Computed values

Formula & Symmetry & Functional & Result & experimental value \\
\hline
monoclinic AlGa7Zn2Ir4Co6 & C2/m & PBEsol & density ρ 11.88 g/cm3; formation energy with respect to competing phases 29 meV atom⁻¹; DOS(E_F) 0.28 per eV per atom & - \\
rhombohedral CrCl3 & - & r²SCAN+U+rVV10 & density ρ 2.96 g/cm3; formation energy with respect to competing phases -293 meV atom⁻¹ & CrCl3 (hexagonal): density = 2.87 g/cm³ (298 K) \\
triclinic TiZr30CrO15N33 & P1 & r2SCAN & density ρ 5.68 g/cm3 & - \\
cubic Ti3Mg13O14 & Pm-3m & r2SCAN & density ρ 3.77 g/cm3; formation energy with respect to competing phases 113 meV atom⁻¹; energy of cohesion 5.20 eV atom⁻¹ & - \\
tetragonal Al2OsFe2 & I4/mmm & r2SCAN & density ρ 9.08 g/cm3; energy of cohesion 5.25 eV atom⁻¹; DOS(E_F) 0.44 per eV per atom & - \\
BaSr8Mo3O18 & P1 & r2SCAN & density ρ 5.43 g/cm3; formation energy with respect to competing phases 1 meV atom⁻¹; energy of cohesion 5.68 eV atom⁻¹ & - \\
Cs2Mg2PtTiSb2O12 & P312 & r2SCAN & density ρ 4.77 g/cm3; formation energy with respect to competing phases 6 meV atom⁻¹; energy of cohesion 4.79 eV atom⁻¹ & - \\
orthorhombic Y3Ge4Br & Pmmn & r²SCAN+rVV10 & density ρ 5.93 g/cm3; formation energy with respect to competing phases 66 meV atom⁻¹; energy of cohesion 4.85 eV atom⁻¹; DOS(E_F) 0.32 per eV per atom & - \\
tetragonal Ti2InOTe2 & P4/mmm & r2SCAN & density ρ 5.73 g/cm3; formation energy with respect to competing phases 66 meV atom⁻¹; energy of cohesion 4.52 eV atom⁻¹; DOS(E_F) 0.24 per eV per atom & - \\
TlPrTe2 & R-3m & r²SCAN+rVV10 & density ρ 6.82 g/cm3; formation energy with respect to competing phases -25 meV atom⁻¹ & density = 6.76 g/cm³ (α-NaFeO2 type, X-ray density) \\
monoclinic Hf5Ca12GeO24 & P2/m & r2SCAN & density ρ 5.61 g/cm3 & - \\
Tm3Pt3Ga8 & Immm & r2SCAN & density ρ 11.09 g/cm3; DOS(E_F) 0.208 per eV per atom & - \\
orthorhombic Bi3Ag & Imm2 & r²SCAN+rVV10 & density ρ 10.61 g/cm3; formation energy with respect to competing phases 164 meV atom⁻¹; energy of cohesion 2.54 eV atom⁻¹; DOS(E_F) 0.43 per eV per atom & - \\
LiVMoS4 & Pmma & r2SCAN & density ρ 4.02 g/cm3; formation energy with respect to competing phases 19 meV atom⁻¹; energy of cohesion 4.57 eV atom⁻¹ & - \\
KV3O8 & Pc & r²SCAN+rVV10 & density ρ 2.73 g/cm3; formation energy with respect to competing phases 47 meV atom⁻¹; energy of cohesion 5.72 eV atom⁻¹ & - \\
hexagonal PtRe & P63/mmc & r2SCAN & density ρ 21.34 g/cm3; formation energy with respect to competing phases 225 meV atom⁻¹; energy of cohesion 6.59 eV atom⁻¹; DOS(E_F) 0.65 per eV per atom & - \\